Simulation summary

Q: What does r2SCAN give for the (11-20) facet of Zr6Tc5Au (P-3m1)?
A: The workfunction is 4.23 eV.

Task: estimate the r²SCAN+rVV10 result for Ac2SnTe (I41/amd).
Answer: ΔHf -1.41 eV per atom

Q: What does Boltzmann equation in r²SCAN+U give for NiSO4 (Pnma) (temperature: 300)?
A: The mean phonon Γ/ω at 300 K (r2SCAN+U BTE) is 2.45 % and the proportion of κ_lat due to intermode phonon tunnelling at 300 K (Boltzmann transport, r²SCAN+U) is 10.40 %.

Task: estimate the r²SCAN+U result for zircon ScVO4.
Answer: mass per unit volume 3.77 g cm⁻³ and decomposition energy (negative if stable) -53 meV/atom
As measured, it has a density of 3600 kg/m³.

Task: estimate the r²SCAN+U result for Ca3Mo2O7 (Cc).
Answer: elastic shear modulus 68 GPa and Young's modulus E 177 GPa

Task: estimate the anisotropic Eliashberg theory in r²SCAN result for LaRhGa4 (Pmma) (spin-orbit: if heavy).
Answer: superconducting transition temperature from anisotropic Eliashberg theory in r2SCAN, including any correction for spin-orbit coupling 0.5 K

Task: estimate the r2SCAN result for BaAu3Cd2 (Pnma).
Answer: mass per unit volume 10.59 g cm⁻³, decomposition energy (negative if stable) 6 meV/atom, energy of cohesion 2.93 eV per atom and N(EF) 0.35 per eV per atom

Task: estimate the r²SCAN+rVV10 result for Sc3PbC (Pm-3m).
Answer: ΔHf -0.83 eV per atom

Q: What does r²SCAN+U with the gap of HSE06, with independent particles give for Cu3SiO4 (I-42m)?
A: The film extinction coefficient at 248 nm is 0.16 and the refractive index n of the film at 248 nm is 1.95.

Q: What does HSE06+D3 give for Cs2SnTe4 (Pnma)?
A: The calculated minimum direct energy gap is 1.27 eV, the mass per unit volume is 5.45 g cm⁻³ and the decomposition energy (negative if stable) is -5 meV/atom.
Experimentally, Cs2SnTe4 (orthorhombic) has a density of 5.04 g/cm³ (single crystal, calculated from lattice parameters, X-ray).

Task: estimate the strained cells' stresses (r²SCAN+rVV10) result for Li2MgGeTe4 (I-4).
Answer: longitudinal modulus M passed to AMSET 42 GPa

Q: What does HSE06 give for AgCuZnSnTe4 (I-4) (temperature: 300)?
A: The lattice thermal conductivity along the c axis at 300 K (BTE, HSE06) is 2.86 W m⁻¹ K⁻¹.

Task: estimate the Boltzmann equation in the hybrid HSE06 result for beta-Ga2Se3.
Answer: proportion of lattice thermal conductivity due to interband phonon tunnelling at 300 K (Boltzmann transport, HSE06) 2.00 %, ratio of largest to smallest principal lattice thermal conductivity at 300 K from the phonon Boltzmann equation at the HSE06 level 1.45, HSE06-BTE phonon thermal conductivity at 300 K, minimised over all directions 4.37 W m⁻¹ K⁻¹, phonon ⟨Γ/ω⟩ at 300 K (HSE06, BTE) 1.00 % and average lattice thermal conductivity at 300 K (HSE06) 5.2 W m⁻¹ K⁻¹
When Ga2Se3 (phase not stated) is measured, the thermal conductivity is 0.5 W/(m K) (298 K).

Q: What does r2SCAN give for BaFe2Al9 (P6/mmm)?
A: The mass per unit volume is 3.76 g cm⁻³, the decomposition energy (negative if stable) is -11 meV/atom, the energy of cohesion is 3.91 eV per atom and the N(EF) is 0.46 per eV per atom.
As measured, BaFe2Al9 (P6/mmm) has a density of 3.64 g/cm³ (single crystal, measured density).

Q: What does Boltzmann equation in r²SCAN+U, with Ca's mass set to 89 give for Ca2TaMoO6 (P2_1/c) (temperature: 300, grain: 50, mass of: Ca, mass: 89.0) (remark: without scattering by spins)?
A: The κl,avg (300 K, BTE, r2SCAN+U, mass of one element modified) is 5.90 W m⁻¹ K⁻¹, the maximum directional κ_lat at T = 300 K from the phonon BTE with r²SCAN+U force constants and an artificial mass for one element is 6.16 W m⁻¹ K⁻¹, the lattice thermal conductivity along the least conductive direction at 300 K (BTE, r2SCAN+U, atomic mass of one element modified) is 5.71 W m⁻¹ K⁻¹, the r²SCAN+U Boltzmann-transport phonon thermal conductivity anisotropy factor (maximum/minimum) at 300 K with one element's atomic mass altered is 1.08, the mean lattice thermal conductivity κl at 300 K with all elements monoisotopic and one assigned a different mass (Boltzmann transport, r2SCAN with a Hubbard U) is 5.94 W m⁻¹ K⁻¹ and the lattice thermal conductivity along the a axis at 300 K from the Boltzmann transport equation using r²SCAN+U, with the mass of one element altered is 5.90 W m⁻¹ K⁻¹.

Q: What does Boltzmann equation in r²SCAN+rVV10 give for InGeTe (R-3m) (remark: without scattering by electrons)?
A: The ratio of κL in the most conductive direction to that in the least conductive at 300 K (Boltzmann transport, r²SCAN) is 7.87, the lattice contribution to the thermal conductivity along the least conducting axis at 300 K, calculated by solving the BTE with the r²SCAN functional is 1.70 W m⁻¹ K⁻¹ and the r²SCAN+rVV10 κl,avg at T = 300 K is 9.46 W m⁻¹ K⁻¹.

Q: What does HSE06+D3 give for ordered Ga0.5Al0.5Sb (R3m)?
A: The εs is 12.5.

Q: What does Boltzmann equation in the hybrid HSE06 give for SiO2 (I-42d)?
A: The proportion of lattice thermal conductivity due to interband phonon tunnelling at 300 K (Boltzmann transport, HSE06) is 7.26 %, the ratio of largest to smallest principal lattice thermal conductivity at 300 K from the phonon Boltzmann equation at the HSE06 level is 1.05, the HSE06-BTE phonon thermal conductivity at 300 K, minimised over all directions is 8.26 W m⁻¹ K⁻¹, the phonon ⟨Γ/ω⟩ at 300 K (HSE06, BTE) is 3.39 % and the average lattice thermal conductivity at 300 K (HSE06) is 8.55 W m⁻¹ K⁻¹.
In experiments on SiO2 (amorphous, vitreous silica), the thermal conductivity is 1.4 W/(m K) (298 K).

Q: What does r²SCAN, for the best-conducting or the mean polarisation give for Sc4S3 (Pm-3m) (remark: above a zero of ε1 at 3.32 eV that is too damped to count)?
A: The lowest plasmon energy for the most conductive or the average polarisation is 12.60 eV.

Q: What does r²SCAN+rVV10 give for Zr6Mn7 (C2/m)?
A: The elastic shear modulus is 59 GPa and the Young's modulus E is 144 GPa.

Q: What does r2SCAN give for LiFeSiO4 (Pna21)?
A: The net magnetic moment μ is 0.00 μB per atom.

Task: estimate the r²SCAN+rVV10 result for bcc Sb.
Answer: mass per unit volume 7.63 g cm⁻³, decomposition energy (negative if stable) 319 meV/atom, energy of cohesion 2.48 eV per atom and N(EF) 0.59 per eV per atom
Experiment gives Sb (R-3m) a density of 6.69 g/cm³ (300 K) and a cohesive energy of 262.3 kJ/mol (sublimation enthalpy at 298 K).

Q: What does r2SCAN give for Y6CoBi2 (P-62m)?
A: The middle principal plasma frequency normalised by the highest is 0.51, the solar absorptance of a flat surface is 53 %, the visible light transmission (VLT) at 200 nm film thickness is 0.00 %, the localised surface plasmon Q factor (−ε1/ε2) for 555 nm light is 0.00, the reflectivity at 555 nm is 40 % and the reflectance difference between polarizations at 555 nm is 2 points.

Task: estimate the r2SCAN result for PrMo2Si2C (P4/mmm).
Answer: ΔHf -0.48 eV per atom

Task: estimate the AMSET without the carriers' screening of phonons (r²SCAN's bands fitted to HSE06's, with spin-orbit coupling) result for Ga4GeSb2Se (I-42m).
Answer: fraction of hole scattering due to polar phonons in the pure crystal at 600 K 86 %, thermoelectric power factor (PF) anisotropy ratio, best/worst axis, with hole doping optimized for the best axis (AMSET, T = 600 K) 1.0, (S²σ)_max for hole doping along the highest-PF axis (AMSET, T = 600 K) 34.3 μW/(cm K²), AMSET electrical conductivity at 600 K for a hole concentration of 10¹⁹ cm⁻³ 152 S/cm and AMSET carrier mobility at a p-type doping level of 10¹⁹ cm⁻³ and T = 600 K 95 cm²/Vs

Task: estimate the r2SCAN result for the (10-17) surface of Ta2Cr2C3 (R-3m).
Answer: workfunction 3.90 eV

Task: estimate the r2SCAN result for Sc3AlC4 (Cm).
Answer: mass per unit volume 3.39 g cm⁻³, decomposition energy (negative if stable) 188 meV/atom, energy of cohesion 6.16 eV per atom and N(EF) 0.14 per eV per atom

Task: estimate the HSE06 result for ordered BeTe0.5Se0.5 (I-42d).
Answer: calculated VBM–CBM gap 2.95 eV

Q: What does HSEsol give for LiNbO3-type ZnSnO3?
A: The V/N is 10.9 Å³ per atom.

Task: estimate the Boltzmann equation in r²SCAN result for ferropseudobrookite (FeTi2O5) (remark: without scattering by spins).
Answer: maximum-to-minimum directional phonon thermal conductivity ratio at 300 K from the r²SCAN functional 1.22, r2SCAN phonon thermal conductivity κph in the direction of poorest heat conduction at 300 K 6.10 W m⁻¹ K⁻¹ and r2SCAN BTE lattice thermal conductivity at 300 K, averaged over x, y and z 6.83 W m⁻¹ K⁻¹

Q: What does r2SCAN give for Ac6IrO12 (R-3)?
A: The elastic shear modulus is 45 GPa and the Young's modulus E is 120 GPa.

Task: estimate the r2SCAN result for ZrGeSi (Cmcm).
Answer: rms Fermi velocity 6.13 10⁵ m/s, plasma frequency along the a axis 3.91 eV, b-axis plasma frequency 2.06 eV and ωp,c 3.63 eV